Simulation summary

Within r2SCAN, Sc3Co2In4 (P-6, no. 174) is found to have a formation energy of -0.40 eV per atom.
Within r2SCAN, Hf2Co2Ga (P4/mbm, no. 127) is found to have a formation energy of -0.36 eV per atom.